{"compound": "BiSb3Se6", "space_group": "P21/m, No. 11", "method": "r²SCAN+rVV10", "average Bader charge of Bi [e]": 1.14, "average Bader charge of Sb [e]": 1.01, "average Bader charge of Se [e]": -0.69}
{"compound": "C15H14N2O4", "space_group": "C2/c", "method": "r²SCAN+rVV10", "V/N [A^3/atom]": 9}
{"compound": "AlHf4N3", "space_group": "P63/mmc, No. 194", "method": "r2SCAN meta-GGA", "number of electrons in occupied 3p states per Al atom": 2.2, "centroid of the occupied Al 3p PDOS (E_F = 0) [eV]": -2.98, "number of electrons in occupied 5d states per Hf atom": 2.6, "centroid of the occupied Hf 5d PDOS (E_F = 0) [eV]": -3.94, "number of electrons in occupied 2p states per N atom": 4.1, "centroid of the occupied N 2p PDOS (E_F = 0) [eV]": -6.10}
{"compound": "Tl2UCl4F2", "space_group": "C2/m", "method": "r²SCAN+rVV10", "V/N [A^3/atom]": 25}